Simulation summary

Mo5Ge3 in P63/mcm
functional: DFT-PBEsol
spin moment per Mo atom: 0.00 μ_B

potassium red bronze (Mo₃KO₉)
functional: BEEF-vdW
spin moment per Mo atom: 0.00 μ_B

monoclinic Mo₂S₃ in P2₁/m
functional: hybrid DFT (HSE06)
spin moment per Mo atom: 0.17 μ_B

orthorhombic MoI₂ in Cmce
functional: vdW-DF3-opt2
spin moment per Mo atom: 0.00 μ_B

Ir3Ge7-type Mo₃Sb₇
functional: PBE0
spin moment per Mo atom: 0.00 μ_B

Mo2N in I41/amd
functional: BEEF-vdW
spin moment per Mo atom: 0.00 μ_B

GaMo4S8 in F-43m
functional: r²SCANh
spin moment per Mo atom: 0.19 μ_B

monoclinic MoF₅ in C2/m
functional: RPBE
remark: it relaxed far from the starting structure
spin moment per Mo atom: 0.46 μ_B